DFT results

formula & system & theory & remark & result \\
\hline
hexagonal La2O3 & nickel-for-lanthanum substitution, net spin 1 μB at charge -2 and 0 μB at charge -3 & HISS & it has rearranged away from the named sites; a lower electronic state was found; the carrier changes its orbital on the way; the host also self-traps holes; such barriers missed their lab check, and real ones can be far lower & Marcus-theory energy barrier to hole capture, initial charge -3 2.46 eV \\
clean InP(001)-2×4 with mixed dimers & reaction H2Se(g) → SeH* + H* (dissociative adsorption; SeH goes to the In atom and H to the P atom) at the two atoms of one dimer (bare In and bare P), 2.77 nm² cell & rev-vdW-DF2//r²SCAN+rVV10 & r2SCAN+rVV10 missed its lab check on barriers & reaction barrier with respect to the adsorbed initial state 0.18 eV; ΔE‡ relative to separated reactants -0.34 eV; backward energy barrier 0.90 eV \\